Simulation summary

- SnGe5S2Te4 (Cm): r²SCAN lowest zone-centre optic mode frequency (negative when imaginary) 21.18 1/cm
- Al<sub>4</sub>Pt<sub>2</sub>MoTi (Pmmm): HSE DOS near E<sub>F</sub> (about ±0.2 eV) 0.437 states/eV per atom